First-principles data

compound & functional & common logarithm of the midgap density of states (DOS) [per eV and cm²] & interfacial separation energy [J m-2] & Fermi-level pinning slope S \\
\hline
Rh on 2-plane MgS on InP(110) & GGA-PBEsol & 13.01 & 1.33 & 0.48 \\